First-principles data

rev-vdW-DF2 run on SiCH₃ on Mo(110) finished: minimum adsorbate–surface Si–Mo distance = 2.47 Å, C–H bond length in the adsorbate = 1.10 Å, C–Si bond length in the adsorbate = 1.89 Å
rev-vdW-DF2 run on SiClOH adspecies on the Si termination of Mo₅Si₃(110) finished: minimum adsorbate–surface Si–Mo distance = 2.51 Å, O–H bond length in the adsorbate = 0.97 Å, O–Si bond length in the adsorbate = 1.66 Å, Si–Cl bond length in the adsorbate = 2.11 Å
rev-vdW-DF2 run on Si₂H₆ adspecies on the Si termination of Mo₃Si(110) (remark: an adsorbate has partly split) finished: minimum adsorbate–surface Si–Mo distance = 2.55 Å, shortest Si_ads–Si_surf distance = 2.46 Å, minimum adsorbate–surface H–Mo distance = 1.84 Å, minimum adsorbate–surface H–Si distance = 1.75 Å, length of the longest Si-H bond within the adsorbed species = 1.67 Å, Si-Si bond length of the adsorbed species = 2.78 Å